Calculated properties

formula  space group  case  method  remark  result
CH3CCH2/IrAl(110) with mixed Al/Ir termination  -  -  rev-vdW-DF2  -  Bader charge on the adsorbate (net) -0.40 e; ΔΦ_ads at an area of 1.02 nm² per adsorbate -0.60 eV; highest harmonic vibrational frequency of the adsorbate 2987 cm⁻¹
CH3CNHCH2 on Ni-terminated δ-Ni2Si(100), axes b < a < c  -  -  rev-vdW-DF2  -  shortest C-Ni distance (adsorbate C, surface Ni) 1.88 Å; maximum C-N bond length within the adsorbate 1.46 Å; r(C–C) within the adsorbate 1.50 Å
monoclinic InGaZnO4 (IGZO)  P2/m, monoclinic  Ga-site Hg, Ga and Zn ordered in rows, charge 0, spin 1/2, about Cs symmetry, nucleus: Hg with 5 O at 2.09 to 2.21 Å, part of the defect, 2.18 Å from the atom with the most spin  HSE06  the isotropic part lacks core polarization  isotropic ¹⁹⁹Hg hyperfine coupling a -1941 MHz; axial ¹⁹⁹Hg hyperfine coupling b (A∥ = a + 2b) 135 MHz
the gas-phase ion-pair formation e⁻ + V(NMe2)3 → V(NMe2)2⁺ + NMe2⁻ + e⁻  -  -  B2GP-PLYP-D3(BJ)//ωB97X-D3(BJ)  not checked against measurements; spin-contaminated  thermochemical onset at 0 K 8.61 eV